With rev-vdW-DF2, we obtain for B1 Ga1 N2 (space group P-62m, no. 189) (under 0.5 GPa pressure) a volume of 11.4 Å³ per atom.
With DFT (PBE), we obtain for Ir2 Pd1 (space group I4/mmm, no. 139) (under uniaxial strain of -4.5% in the [001] direction) a density of states within about 0.2 eV of the Fermi level of 1.224 states/eV per atom, an energy relative to the unstrained cell of 24.05 meV/atom and a uniaxial stress, positive in tension of -11.73 GPa.
Calculations on CoAuSi4 (space group R-3m) (+1.6% biaxial strain in the (10-10) plane) with DFT (PBE) yield a lattice constant a of 3.884 Å, a lattice constant c of 21.19 Å, a density of 6.529 g/cm³, a mean distance to the nearest neighbour of 2.364 Å, a shortest distance from Co to its first shell of neighbours of 2.298 Å and a longest distance from Co to its first shell of neighbours of 2.387 Å.
Calculations on Hf1 O6 Pb2 Ti1 (space group Pmm2, no. 25) (+1% biaxial strain parallel to (001)) with HSE06 hybrid DFT yield a calculated smallest direct gap of 3.660 eV.